DFT results

1. the aqueous cleavage of the Sn-O bond of Sn(OH)3-OSn(OH)3 (a cluster model of SnO2) by acid hydrolysis with H3O⁺, no further explicit waters, etchant at 1 mol/L, hydrolysis: LC-ωPBE-D3(BJ)/SMD//B3LYP-D4 (remark: this method missed its lab check; includes the metal's uptake of water; the metal may hold too few waters; with so few waters the separated reactants lie too high, so the etchant seems too reactive; forms with a further bridge, which can be much lower, were left out) ΔG(separated reactants → reactant complex) at 25 °C -61.4 kJ mol⁻¹, Gibbs energy of the transition state relative to the separated reactants (Sn-O breaks and H transfer, 25 °C) -10.4 kJ/mol, relative Gibbs energy of the post-reaction complex (25 °C, separated reactants as zero) -17.7 kJ mol⁻¹